HSE06 gives a near-interface Si dangling bond (three Si–C back bonds) in SiO2/4H-SiC(1-100) after F addition (0.3 Å from interface 1, 4H-SiC side) (remark: one site in one model; shallow levels aren't counted; a lower structure may be missing) a stable charge state across the 4H-SiC band gap of 0.00 e.